First-principles data

r2SCAN+rVV10 predicts that the band of the symmetric Si-C stretch of CH3 bonded to Si (one mode per cell) at the reacting site after the step O-H* + SiMe3(NMe2) → O-SiMe3* + HNMe2 on HfO2(001) (monoclinic, hydroxylated, 7.6 bridging OH/nm²) (cell area 1.1 nm²) (remark: the product may have lower forms) has a mean length of the bonds involved in the stretch of 1.868 Å and a Cartesian force constant of the bonded pair projected onto the bond axis of 14.7 eV/Å².

DD-RSH-CAM predicts that Al(i) in alpha-trisilicon tetranitride [P31c, #159] has a nearest-neighbour distance dNN of Al (neighbour: N), charge +3 of 1.93 Å, a nearest-neighbour distance dNN of Al (neighbour: N), charge +2 of 1.96 Å, a nearest-neighbour distance dNN of Al (neighbour: N), charge -2 of 1.84 Å and a nearest-neighbour distance dNN of Al (neighbour: N), charge -3 of 1.82 Å.

RPBE//rev-vdW-DF2 gives atomic F coadsorbed with 5.9 preadsorbed I atoms per nm² on Ru(0001) (surface cell area 1.02 nm²) (remark: the same calculation in rev-vdW-DF2 missed its lab check on clean surfaces) a surface binding energy of the adsorbate, Eb (negative if bound) of -3.76 eV and a shift in adsorption energy vs. the clean surface (positive if weaker) of -0.02 eV.

rev-vdW-DF2 gives the band of the antisymmetric Hf-Cl stretch of Cl bonded to Hf (one mode per cell) at the reacting site before the step O-H* + O-HfCl3* → (O)2HfCl2* + HCl (earlier: HfCl4 binds at O-H and loses Cl as HCl) on hydroxylated α-Al2O3(0001) surface with 15.3 bridging OH groups per nm² (cell area 1.4 nm²) (remark: not checked against measurements; less sure, as it couples to atoms that were held) an IR intensity per cell with the field normal to the surface of 6.0 km/mol.

optB88-vdW//r2SCAN+rVV10 predicts that the reaction SiMe2(nBu)(NMe2) → SiMe2(nBu)* + NMe2* (SiMe2(nBu)(NMe2) = butyl(dimethylamino)dimethylsilane) on bare Cu(111) slab (1.48 nm² supercell) (remark: not checked against measurements) has a reaction energy to the adsorbed products, relative to the separated reactants of -0.38 eV.

DFT-PBEsol gives Sn-doped polar orthorhombic HfO2 (Pca2₁) with Sn on 6.25% of cation sites ((001)-oriented film, ε = +2% (biaxial), one Hf30Sn2O64 special quasirandom structure, monodomain, x1 along the long cell axis, x3 along P referenced to fluorite) (remark: not checked against measurements) a d33,f along the film normal of -6.64 pm/V.

B2GP-PLYP-D3(BJ)//ωB97X-D3(BJ) gives the gas-phase dissociative electron attachment e⁻ + V(vinyl)Cl3 → V(vinyl)Cl2⁻ (rearranged) + Cl (remark: not checked against measurements) a thermochemical threshold Eth(0 K) of 1.26 eV.

rev-vdW-DF2//r2SCAN+rVV10 predicts that the reaction SiH3* → SiH2* + H* (decomposition of an adsorbed fragment; the group's H moves to a surface C atom that is two bonds from its site) at two neighbouring atoms of a step's edge (C-SiH3 and bare C) on 4H-polytype SiC, (0001) surface with bilayer steps, remaining dangling bonds terminated by H (2.62 nm² surface cell) (remark: not checked against measurements) has an energy of the products relative to the reactants of -0.78 eV.